Relaxed structures from a DFT study of these cases:
- N on O's site with added H near the interface of amorphous Al2O3 on amorphous InGaZnO4
- N on O's site near the interface of amorphous Al2O3 on amorphous InGaZnO4

They can include metastable forms and reference structures, such as a clean host or a free molecule. Learned potentials proposed many of the starting structures, and made any amorphous part.

A periodic cell (Al52Ga20HIn20NO157Zn20, charge +4), relaxed in r2SCAN:
271
Lattice="11 0 0 0 11 0 0 0 25.6374" pbc="T T T"
O 0.538 10.12 0.144
O 7.468 9.335 0.174
In 2.454 3.867 0.38
In 9.451 9.761 0.453
Zn 3.441 0.62 0.703
Zn 6.329 10.675 0.786
O 5.892 7.132 0.976
O 5.69 3.085 1.116
Ga 5.582 5.069 1.083
In 3.561 7.444 1.051
O 9.157 4.221 1.23
O 3.765 5.34 1.169
O 1.437 7.828 1.159
In 0.119 6.259 1.36
O 10.814 1.175 1.505
O 3.425 9.846 1.495
Zn 10.75 3.086 1.579
O 2.82 2.205 1.67
Zn 1.551 9.686 1.852
O 0.806 4.515 2.357
O 9.299 6.753 2.398
O 8.906 10.308 2.445
O 5.736 0.235 2.481
Ga 5.966 2.112 2.605
Zn 8.373 4.905 2.844
O 6.37 5.218 2.846
O 4.19 7.664 3.043
H 9.008 8.606 3.015
Ga 10.377 0.315 3.083
O 7.645 1.907 3.287
In 6.258 7.31 3.326
O 0.484 9.821 3.406
In 4.238 9.826 3.447
Ga 2.884 2.07 3.477
N 9.293 7.706 3.456
O 1.177 6.846 3.743
O 4.678 2.653 3.858
Ga 1.488 4.936 4.028
In 7.441 10.824 3.997
O 3.037 0.374 4.126
Ga 0.105 8.236 4.249
O 8.263 7.361 4.327
O 6.097 9.204 4.331
Zn 5.072 4.797 4.45
O 10.375 1.478 4.462
O 1.77 3.06 4.504
Zn 2.972 7.185 4.542
O 8.938 4.426 4.589
O 3.231 5.274 4.809
Zn 7.933 2.686 5.005
Zn 10.543 3.327 5.334
O 3.358 8.857 5.335
O 8.868 10.158 5.446
O 5.957 6.534 5.527
Ga 5.245 2.18 5.621
O 6.266 3.748 5.621
O 6.59 0.931 5.673
O 0.64 4.892 5.772
Zn 2.894 10.794 5.945
In 7.792 5.46 5.988
O 10.911 8.299 6.042
In 5.186 8.391 6.346
In 10.087 0.613 6.365
In 2.401 3.768 6.479
O 3.735 2.005 6.62
O 9.146 2.536 6.559
Zn 0.148 6.384 6.832
In 8.938 8.545 6.799
O 1.051 10.725 6.849
O 4.608 10.447 6.998
O 9.209 6.474 7.253
O 7.015 8.784 7.546
O 0.923 2.678 7.562
In 6.654 10.936 7.561
O 1.601 7.294 7.691
Ga 0.946 9.021 7.721
O 3.896 4.273 7.854
O 7.382 4.613 7.896
Zn 5.552 5.118 7.966
O 8.704 0.371 8.072
Zn 1.665 1.013 8.211
In 8.09 2.623 8.376
O 4.492 8.192 8.428
O 6.112 1.853 8.47
Ga 4.331 2.53 8.508
O 10.225 9.022 8.62
Ga 4.042 10.109 8.745
Zn 8.663 5.58 9.056
Zn 2.85 7.321 9.06
O 2.236 9.589 9.116
O 3.392 0.996 9.178
In 0.258 3.107 9.572
O 9.326 3.78 9.604
O 5.74 6.062 9.622
In 6.308 8.129 9.623
O 5.769 10.3 9.605
O 0.365 0.95 9.788
In 9.575 10.946 9.963
O 1.99 3.943 10.105
O 8.218 7.183 10.144
Ga 10.004 7.875 10.141
O 4.668 3.304 10.304
O 0.057 6.455 10.278
Zn 6.152 1.133 10.456
O 8.104 1.422 10.467
Zn 2.141 10.864 10.659
Ga 4.636 5.149 10.821
O 3.208 6.585 10.761
Ga 3.081 2.881 11.244
O 9.869 9.356 11.275
In 1.378 5.459 11.53
O 2.256 1.393 11.831
In 8.972 2.764 11.807
Zn 7.51 6.314 11.95
O 5.759 8.622 11.937
O 3.185 9.579 11.869
O 10.895 3.634 11.952
Ga 4.211 7.574 12.034
O 5.256 1.252 12.154
O 3.242 4.402 12.286
O 5.449 6.05 12.283
O 8.081 4.565 12.389
Zn 4.889 10.405 12.47
O 10.102 1.115 12.773
Ga 0.918 1.296 13.089
O 8.218 7.806 13.126
Ga 9.764 8.917 13.065
O 0.509 8.216 13.351
Ga 2.186 9.152 13.395
O 3.207 7.446 13.519
O 0.713 5.518 13.551
Ga 5.943 2.025 13.655
O 7.808 2.209 13.722
Al 10.937 3.974 13.724
Zn 4.386 4.939 13.678
Ga 6.629 8.483 13.752
O 5.887 3.807 14.034
O 1.374 10.762 13.982
Al 7.722 4.128 14.074
O 6.189 10.243 14.06
O 1.013 2.698 14.252
O 9.453 9.912 14.547
Al 0.634 6.91 14.568
In 9.28 1.026 14.791
O 9.472 3.949 14.759
O 7.417 5.631 15.052
O 3.069 9.3 15.123
O 5.733 7.692 15.248
O 5.296 1.487 15.342
O 4.128 5.784 15.417
Al 3.608 7.582 15.361
O 10.179 7.207 15.491
O 1.934 6.79 15.704
Al 1.889 10.475 15.715
Al 6.138 10.967 15.673
O 3.056 3.471 15.786
Al 5.825 5.796 15.924
Al 1.354 2.583 16.047
Al 8.644 6.489 16.037
Al 9.832 8.949 15.99
Al 2.436 5.101 16.13
O 7.795 0.298 16.213
O 2.201 1.065 16.279
O 10.508 1.925 16.32
Al 4.587 2.82 16.373
O 0.679 4.3 16.407
O 8.222 8.245 16.386
O 0.408 9.676 16.414
Al 9.84 3.616 16.643
O 5.737 4.156 16.795
O 5.513 9.809 16.831
Al 6.544 8.303 16.953
O 8.069 2.801 17.158
O 8.902 5.156 17.188
O 3.912 7.735 17.282
O 6.624 6.478 17.416
Al 7.294 4.292 17.625
O 2.668 10.211 17.68
Al 7.905 1.165 17.754
Al 4.146 9.372 17.847
O 4.261 1.961 17.868
O 2.577 5.268 17.878
Al 2.597 1.092 18.121
O 1.488 2.557 18.111
Al 0.924 9.595 18.133
Al 2.74 6.925 18.355
O 10.236 3.496 18.543
Al 1.124 4.345 18.493
O 1.367 7.967 18.608
O 10.175 9.087 18.645
O 6.484 0.59 18.668
O 6.787 8.577 18.738
O 9.311 0.83 18.765
Al 10.875 1.825 18.775
O 0.827 0.211 18.911
O 0.091 5.746 18.931
Al 7.217 6.854 19.146
O 7.465 4.695 19.344
Al 9.446 5.04 19.278
Al 10.682 7.44 19.323
Al 5.061 1.536 19.398
O 8.931 6.82 19.398
O 4.557 9.379 19.634
Al 9.464 10.319 19.679
O 3.359 0.884 19.843
Al 6.389 10.028 19.783
O 3.518 6.778 19.928
O 1.916 4.271 20.259
O 5.868 2.849 20.403
O 5.986 6.43 20.361
O 0.409 1.931 20.553
O 7.979 10.2 20.556
Al 6.118 4.663 20.72
Al 4.856 7.798 20.72
Al 0.932 0.209 20.784
O 5.561 0.362 20.905
O 2.06 9.788 20.909
Al 3.741 10.491 20.935
Al 2.971 5.492 20.995
O 0.103 7.48 21.045
O 9.733 4.733 21.065
O 10.408 10.377 21.132
Al 1.351 3.077 21.426
O 6.187 8.775 21.526
Al 6.47 1.714 21.682
O 4.406 4.665 21.701
Al 0.146 5.792 21.848
Al 1.684 8.16 21.779
O 3.656 8.233 22.02
O 1.917 6.33 22.111
Al 7.625 9.523 22.137
O 8.173 2.143 22.165
Al 8.732 3.887 22.226
O 2.745 2.405 22.347
O 7.141 4.749 22.255
O 0.942 0.441 22.646
O 0.651 4.093 22.632
O 3.842 10.899 22.772
Al 4.129 3.35 22.863
Al 10.632 10.157 22.877
O 9.083 9.018 23.029
O 5.567 2.301 23.102
O 7.058 10.991 23.135
Al 2.469 0.898 23.267
O 0.785 8.817 23.299
O 10.292 6.061 23.388
Al 4.157 7.966 23.648
Al 8.327 1.197 23.713
Al 6.655 5.701 23.665
Al 5.329 10.784 23.723
O 9.257 3.789 23.939
Al 9.43 7.462 23.872
O 5.259 6.66 23.965
Al 10.984 4.372 24.217
O 7.748 7.001 24.227
O 9.822 0.351 24.271
O 5.347 9.133 24.35
O 4.022 3.437 24.626
O 2.848 8.031 24.776
O 2.168 0.941 24.951
Al 5.622 2.536 25.002
Al 1.097 8.454 25.039
O 7.495 1.982 25.07
O 6.62 4.583 25.072
Al 6.5 7.955 25.135
O 5.154 0.744 25.234
O 0.393 2.84 25.252
Al 0.432 1.004 25.408
O 1 5.309 25.355
O 10.263 7.885 25.392
Ga 8.213 3.653 25.451

A periodic cell (Al52Ga20HIn20NO157Zn20, charge +6), relaxed in r2SCAN:
271
Lattice="11 0 0 0 11 0 0 0 25.6374" pbc="T T T"
O 0.511 10.146 0.187
In 2.483 3.863 0.31
O 7.489 9.262 0.346
In 9.448 9.756 0.287
Zn 3.453 0.651 0.683
Zn 6.181 10.551 0.801
O 5.925 7.086 1
In 3.577 7.417 1.019
O 5.681 3.046 1.113
Ga 5.571 5.013 1.069
O 3.764 5.329 1.145
O 1.465 7.863 1.143
O 9.155 4.267 1.245
In 0.158 6.279 1.222
Zn 10.801 3.185 1.501
O 3.503 9.88 1.487
O 10.957 1.279 1.564
O 2.876 2.234 1.636
Zn 1.617 9.715 1.838
H 8.499 0.707 2.168
O 0.793 4.618 2.317
O 9.308 6.966 2.339
O 8.858 10.82 2.406
O 5.901 0.199 2.585
Ga 5.959 2.088 2.611
O 6.338 5.122 2.842
Zn 8.153 4.221 2.901
O 4.181 7.655 3.011
Ga 10.578 0.475 3.169
O 7.693 2.229 3.189
In 6.231 7.208 3.236
O 0.362 9.803 3.279
Ga 2.914 2.048 3.44
N 9.424 7.475 3.471
In 4.268 9.794 3.461
O 1.255 6.88 3.74
O 4.701 2.573 3.89
O 2.953 0.313 4.037
Ga 1.502 4.949 3.993
O 8.387 7.573 4.137
In 7.468 10.668 4.145
Ga 0.259 8.287 4.278
O 6.142 9.08 4.301
O 1.775 3.063 4.398
Zn 5.104 4.754 4.49
O 10.326 1.51 4.6
O 8.91 4.465 4.644
Zn 3.045 7.15 4.574
O 3.26 5.24 4.794
Zn 7.946 2.575 5.114
O 3.416 8.852 5.322
Zn 10.493 3.37 5.435
O 6.055 6.511 5.424
O 6.671 0.924 5.647
O 8.913 10.158 5.564
Ga 5.26 2.124 5.667
O 6.269 3.689 5.686
O 0.673 4.875 5.745
Zn 2.969 10.837 5.925
O 10.927 8.246 6.022
In 7.745 5.344 6.13
In 5.25 8.342 6.339
In 2.423 3.698 6.384
O 3.686 1.887 6.543
In 10.121 0.633 6.55
O 9.118 2.55 6.681
Zn 0.182 6.351 6.838
O 1.09 10.645 6.79
In 9.008 8.52 6.921
O 4.713 10.422 6.957
O 9.237 6.414 7.241
O 0.919 2.554 7.406
O 7.047 8.749 7.543
In 6.741 10.903 7.624
O 1.673 7.234 7.657
Ga 1.008 8.963 7.716
O 3.919 4.168 7.765
O 7.383 4.63 8.075
O 8.747 0.357 8.248
Zn 1.704 0.905 8.158
Zn 5.528 5.028 8.174
O 6.081 1.83 8.388
O 4.522 8.16 8.39
Ga 4.31 2.477 8.5
In 8.047 2.626 8.505
O 10.31 8.926 8.588
Ga 4.086 10.076 8.694
O 3.402 0.947 9.137
Zn 8.866 5.584 9.145
Zn 2.909 7.253 9.053
O 2.289 9.553 9.074
In 0.308 3.022 9.387
O 9.425 3.739 9.643
O 5.773 10.293 9.608
O 0.374 0.906 9.676
O 5.606 6.076 9.73
In 6.29 8.118 9.659
O 1.948 3.905 10.084
O 8.162 7.2 10.141
Ga 9.957 7.902 10.129
O 10.823 6.332 10.221
In 9.552 0.159 10.325
O 4.634 3.27 10.279
Zn 6.063 1.155 10.482
O 7.966 1.594 10.509
Zn 2.16 10.799 10.619
O 3.082 6.553 10.798
Ga 4.533 5.118 10.923
Ga 3.048 2.834 11.228
O 9.816 9.342 11.274
In 1.211 5.372 11.513
O 2.212 1.341 11.764
In 9.011 2.917 11.804
O 3.155 9.544 11.851
Zn 7.422 6.354 11.956
Ga 4.133 7.557 12.044
O 5.702 8.6 11.95
O 10.919 3.652 12.145
O 5.169 1.238 12.176
O 3.216 4.338 12.278
O 10.042 1.009 12.415
O 8.011 4.62 12.397
O 5.363 6.047 12.357
Zn 4.836 10.386 12.495
Ga 0.816 1.242 12.948
Ga 9.71 8.918 13.069
O 8.164 7.827 13.151
O 0.452 8.215 13.305
Ga 2.137 9.142 13.371
O 3.141 7.459 13.539
O 0.765 5.532 13.57
Ga 5.928 1.993 13.652
O 7.805 2.185 13.678
Zn 4.318 4.882 13.719
Ga 6.563 8.482 13.765
O 1.295 10.741 13.916
O 5.856 3.775 14.034
Al 0.009 3.998 13.981
Al 7.665 4.136 14.07
O 6.145 10.245 14.078
O 0.841 2.464 14.274
Al 0.612 6.942 14.545
O 9.439 9.992 14.522
In 9.244 1.088 14.81
O 9.377 3.882 14.77
O 7.367 5.637 15.057
O 3.023 9.325 15.115
O 5.271 1.492 15.35
O 5.684 7.692 15.272
O 4.056 5.787 15.424
O 10.131 7.25 15.434
Al 3.542 7.596 15.367
Al 1.814 10.484 15.647
O 3.009 3.469 15.748
O 1.873 6.833 15.727
Al 6.104 10.974 15.692
Al 5.764 5.822 15.917
Al 1.341 2.55 16.029
O 0.588 4.289 15.98
Al 8.608 6.525 15.999
Al 9.79 8.987 15.955
Al 2.327 5.102 16.072
O 7.763 0.347 16.221
O 2.176 1.031 16.281
Al 4.553 2.835 16.36
O 8.185 8.281 16.363
O 0.368 9.685 16.403
O 10.464 1.925 16.453
Al 9.798 3.66 16.622
O 5.694 4.18 16.791
O 5.492 9.812 16.857
Al 6.52 8.307 16.96
O 8.057 2.871 17.192
O 8.921 5.215 17.164
O 3.867 7.725 17.283
O 6.616 6.473 17.418
Al 7.267 4.38 17.596
O 2.644 10.191 17.735
Al 7.869 1.225 17.755
O 2.349 5.277 17.834
O 4.224 1.978 17.86
Al 4.118 9.358 17.855
O 1.484 2.612 18.027
Al 2.57 1.081 18.107
Al 0.897 9.597 18.119
Al 2.686 6.91 18.339
O 10.319 3.618 18.497
Al 10.843 1.844 18.631
O 1.288 7.93 18.595
O 6.456 0.627 18.668
O 6.782 8.576 18.747
O 10.158 9.135 18.68
O 9.262 0.896 18.787
Al 1.18 4.292 18.761
O 0.802 0.248 18.851
Al 7.23 6.854 19.142
O 7.455 4.737 19.329
Al 9.428 5.033 19.335
O 8.971 6.814 19.323
Al 5.024 1.572 19.391
Al 10.663 7.501 19.404
O 0.204 5.694 19.497
O 4.565 9.382 19.649
Al 6.375 10.065 19.744
Al 9.43 10.376 19.681
O 3.334 0.904 19.85
O 3.56 6.742 19.869
O 2.179 4.123 20.273
O 5.848 2.873 20.411
O 6.022 6.455 20.392
O 0.446 1.994 20.453
O 7.948 10.176 20.558
Al 0.921 0.264 20.724
Al 6.124 4.686 20.732
Al 4.864 7.802 20.722
O 5.553 0.369 20.907
O 2.038 9.814 20.892
Al 3.73 10.499 20.923
Al 3.022 5.5 20.999
O 9.588 4.712 21.091
O 10.987 7.662 21.129
O 10.376 10.485 21.124
Al 1.431 3.019 21.429
Al 0.095 5.808 21.64
O 6.154 8.755 21.638
Al 6.468 1.72 21.657
O 4.446 4.711 21.768
Al 1.651 8.19 21.771
O 1.848 6.354 21.954
O 3.633 8.195 22.014
Al 7.621 9.514 22.149
O 8.163 2.122 22.174
Al 8.68 3.858 22.26
O 7.101 4.721 22.293
O 2.797 2.381 22.39
O 0.656 4.099 22.509
O 0.94 0.511 22.605
Al 10.654 10.2 22.837
O 3.848 10.847 22.781
Al 4.177 3.341 22.862
O 5.581 2.24 23.111
O 9.103 9.055 23.067
O 7.092 10.967 23.173
Al 2.482 0.864 23.258
O 10.341 6.061 23.291
O 0.824 8.899 23.315
Al 4.207 8.034 23.637
Al 8.325 1.197 23.719
Al 6.653 5.713 23.673
Al 5.356 10.804 23.709
Al 9.474 7.442 23.8
O 9.289 3.81 23.936
O 5.299 6.723 24.029
Al 0.024 4.428 24.091
O 7.792 6.994 24.222
O 9.834 0.374 24.301
O 5.394 9.174 24.428
O 4.078 3.442 24.622
O 2.887 8.072 24.767
O 2.169 0.893 24.941
Al 5.66 2.52 25.005
Al 1.143 8.5 25.026
O 7.531 2.006 25.082
O 6.63 4.585 25.08
O 5.178 0.737 25.25
O 0.437 2.868 25.206
Al 6.526 7.918 25.151
O 1.059 5.321 25.256
Al 0.459 1.04 25.42
Ga 8.247 3.691 25.434
O 10.304 7.85 25.353

A periodic cell (Al52Ga20HIn20NO157Zn20, charge +6), relaxed in r2SCAN:
271
Lattice="11 0 0 0 11 0 0 0 25.6374" pbc="T T T"
O 0.523 10.152 0.171
In 2.476 3.896 0.307
O 7.496 9.297 0.303
In 9.462 9.76 0.3
Zn 3.442 0.663 0.674
Zn 6.224 10.603 0.76
O 5.944 7.108 0.984
In 3.6 7.446 1.021
O 5.703 3.051 1.116
Ga 5.587 5.03 1.068
O 1.49 7.881 1.144
O 3.778 5.351 1.161
O 9.112 4.196 1.276
In 0.183 6.319 1.333
O 10.835 1.251 1.534
Zn 10.792 3.181 1.51
O 3.501 9.884 1.469
O 2.851 2.255 1.621
Zn 1.603 9.737 1.811
O 9.269 6.924 2.346
O 0.762 4.608 2.365
O 5.903 0.198 2.548
Ga 5.982 2.083 2.603
O 9.04 10.317 2.587
O 6.37 5.142 2.834
Zn 8.152 4.161 2.926
O 4.28 7.687 3.015
H 9.416 9.525 3.007
Ga 10.593 0.478 3.172
In 6.337 7.263 3.199
O 7.675 2.124 3.308
Ga 2.936 2.126 3.423
In 4.247 9.831 3.438
O 0.526 9.874 3.374
N 9.454 7.286 3.535
O 1.353 6.891 3.751
O 4.731 2.637 3.87
O 3.059 0.412 4.042
Ga 1.499 4.991 4.024
In 7.444 10.795 4.106
O 8.392 7.54 4.15
O 1.783 3.085 4.415
Zn 5.154 4.744 4.438
O 6.086 9.15 4.364
Zn 3.235 7.046 4.523
O 10.334 1.508 4.604
Ga 1.034 8.544 4.559
O 8.896 4.441 4.66
O 3.314 5.186 4.836
O 2.869 8.896 5.066
Zn 7.92 2.598 5.196
Zn 10.501 3.365 5.418
O 6.067 6.531 5.399
O 8.82 10.226 5.602
O 6.615 0.942 5.689
Ga 5.233 2.162 5.659
O 6.256 3.719 5.73
O 0.673 4.875 5.758
Zn 2.916 10.934 5.907
O 0.001 8.317 6.027
In 7.763 5.366 6.137
In 5.365 8.316 6.338
In 2.421 3.708 6.411
In 10.111 0.643 6.562
O 3.682 1.881 6.554
O 9.137 2.562 6.707
Zn 0.185 6.391 6.778
In 9.044 8.536 6.84
O 4.63 10.296 6.836
O 1.077 10.674 6.811
O 9.247 6.447 7.215
O 0.928 2.572 7.437
O 7.09 8.75 7.551
In 6.749 10.895 7.594
O 1.669 7.223 7.667
Ga 0.992 8.958 7.739
O 3.925 4.154 7.79
O 7.41 4.637 8.079
Zn 1.689 0.918 8.186
Zn 5.548 4.999 8.17
O 8.738 0.382 8.266
O 4.532 8.111 8.324
O 6.077 1.807 8.408
Ga 4.309 2.464 8.522
In 8.046 2.616 8.527
O 10.286 8.939 8.583
Ga 4.066 10.03 8.626
Zn 2.925 7.205 9.032
O 3.415 0.905 9.108
Zn 8.896 5.586 9.149
O 2.293 9.527 9.077
In 0.302 3.032 9.415
O 5.749 10.265 9.538
In 6.29 8.104 9.649
O 0.373 0.914 9.699
O 9.416 3.734 9.664
O 5.592 6.068 9.718
O 1.947 3.921 10.094
O 8.151 7.193 10.143
Ga 9.936 7.912 10.117
O 10.797 6.335 10.217
In 9.55 0.159 10.331
O 4.622 3.261 10.295
Zn 6.059 1.114 10.47
O 7.957 1.581 10.532
Zn 2.203 10.794 10.617
O 3.084 6.559 10.796
Ga 4.53 5.117 10.924
Ga 3.035 2.851 11.249
O 9.81 9.341 11.277
In 1.201 5.39 11.512
O 2.22 1.341 11.76
In 9.007 2.912 11.816
O 5.71 8.605 11.937
O 3.163 9.54 11.859
Zn 7.428 6.351 11.955
Ga 4.137 7.563 12.04
O 10.921 3.653 12.136
O 5.181 1.222 12.171
O 3.214 4.355 12.288
O 10.045 1.009 12.434
O 8.011 4.619 12.4
O 5.368 6.052 12.351
Zn 4.835 10.38 12.519
Ga 0.824 1.239 12.95
Ga 9.713 8.915 13.072
O 8.168 7.821 13.153
O 0.455 8.214 13.307
Ga 2.138 9.139 13.376
O 3.15 7.458 13.538
Ga 5.932 1.993 13.645
O 0.756 5.538 13.565
O 7.806 2.187 13.684
Zn 4.327 4.893 13.721
Ga 6.569 8.477 13.765
O 1.303 10.741 13.919
O 5.856 3.775 14.03
Al 0.012 3.999 13.975
Al 7.667 4.137 14.073
O 6.15 10.239 14.08
O 0.863 2.475 14.263
O 9.44 9.987 14.524
Al 0.612 6.942 14.55
In 9.248 1.083 14.808
O 9.382 3.886 14.766
O 7.368 5.637 15.058
O 3.03 9.325 15.114
O 5.274 1.491 15.343
O 5.686 7.692 15.271
O 4.061 5.789 15.428
O 10.134 7.251 15.441
Al 3.549 7.597 15.367
O 3.015 3.471 15.748
O 1.879 6.833 15.725
Al 1.823 10.485 15.653
Al 6.108 10.975 15.691
Al 5.768 5.822 15.922
Al 1.345 2.553 16.024
O 0.593 4.293 15.977
Al 8.609 6.526 16.001
Al 9.792 8.989 15.962
Al 2.333 5.102 16.074
O 7.766 0.346 16.221
O 2.181 1.037 16.279
O 10.47 1.928 16.439
Al 4.559 2.835 16.357
O 8.185 8.282 16.363
O 0.372 9.688 16.402
Al 9.801 3.66 16.619
O 5.7 4.179 16.791
O 5.494 9.813 16.855
Al 6.521 8.31 16.962
O 8.06 2.869 17.189
O 8.923 5.215 17.163
O 3.87 7.729 17.282
O 6.618 6.475 17.419
Al 7.272 4.377 17.599
O 2.643 10.196 17.726
Al 7.87 1.224 17.755
O 2.356 5.277 17.835
O 4.228 1.978 17.856
Al 4.118 9.363 17.852
O 1.484 2.616 18.027
Al 2.573 1.087 18.105
Al 0.898 9.602 18.119
Al 2.686 6.913 18.336
O 10.318 3.617 18.496
Al 10.847 1.849 18.638
O 1.291 7.936 18.592
O 6.459 0.626 18.669
O 6.782 8.578 18.748
O 10.158 9.136 18.674
O 9.268 0.899 18.782
Al 1.18 4.297 18.759
O 0.805 0.253 18.852
Al 7.231 6.857 19.143
O 7.461 4.737 19.332
Al 9.432 5.037 19.337
O 8.97 6.817 19.326
Al 5.027 1.573 19.389
Al 10.665 7.502 19.399
O 0.202 5.7 19.479
O 4.561 9.387 19.643
Al 9.434 10.379 19.677
O 3.334 0.908 19.846
Al 6.375 10.063 19.753
O 3.557 6.746 19.866
O 2.163 4.132 20.282
O 5.85 2.877 20.406
O 6.02 6.456 20.388
O 0.443 2 20.459
O 7.954 10.189 20.555
Al 0.923 0.269 20.725
Al 6.126 4.689 20.731
Al 4.863 7.806 20.712
O 5.55 0.375 20.907
O 2.037 9.818 20.888
Al 3.727 10.504 20.919
Al 3.021 5.504 20.997
O 9.601 4.717 21.096
O 10.992 7.662 21.123
O 10.38 10.483 21.12
Al 1.416 3.031 21.442
O 6.161 8.767 21.608
Al 6.468 1.727 21.656
Al 0.098 5.818 21.654
O 4.445 4.715 21.764
Al 1.653 8.195 21.767
O 1.852 6.36 21.959
O 3.638 8.203 22.006
Al 7.626 9.519 22.142
O 8.164 2.132 22.174
Al 8.685 3.866 22.266
O 7.105 4.728 22.29
O 2.79 2.391 22.392
O 0.657 4.109 22.539
O 0.938 0.513 22.603
Al 10.655 10.199 22.834
O 3.838 10.857 22.775
Al 4.17 3.352 22.862
O 5.573 2.251 23.105
O 9.105 9.059 23.062
O 7.086 10.973 23.161
Al 2.476 0.874 23.259
O 10.347 6.078 23.301
O 0.826 8.897 23.311
Al 4.206 8.034 23.629
Al 8.323 1.193 23.711
Al 6.661 5.719 23.673
Al 5.348 10.815 23.695
Al 9.48 7.455 23.815
O 9.281 3.832 23.948
O 5.306 6.73 24.019
Al 0.014 4.456 24.119
O 7.796 7.004 24.218
O 9.836 0.382 24.293
O 5.39 9.183 24.405
O 4.074 3.461 24.624
O 2.89 8.062 24.76
O 2.154 0.914 24.94
Al 5.655 2.533 24.996
Al 1.144 8.486 25.021
O 7.513 2 25.062
O 6.627 4.589 25.078
Al 6.532 7.941 25.131
O 5.161 0.752 25.236
O 0.43 2.882 25.222
O 1.023 5.346 25.316
Al 0.434 1.05 25.406
Ga 8.236 3.671 25.439
O 10.311 7.863 25.365
